First-principles data

The reaction [C5H13O2Si]* + Mo(CO)6 → [C5H13O2Si]Mo(CO)5* + CO at a full inhibitor layer of trimethoxy(propyl)silane (bound by Si(nPr)(OMe)3 → SiC5H13O2* + CH2O* + ½ H2; 2.0 per nm²) on bare Mo(110) (1.54 nm² cell) was studied in optB88-vdW//r2SCAN+rVV10 (remark: not checked against measurements), where its reaction energy with the products still adsorbed, referenced to the separated reactants equals -0.97 eV and its reaction energy between isolated reactants and isolated products equals 0.86 eV.
The reaction Mo(cht)(CO)3 → Mo(cht)(CO)2* + CO* (Mo(cht)(CO)3 = tricarbonyl(cycloheptatriene)molybdenum) on Ru (0001), bare (surface cell area 1.01 nm²) was studied in RPBE//r2SCAN+rVV10 (remark: not checked against measurements), where its reaction energy with the products still adsorbed, referenced to the separated reactants equals -1.43 eV.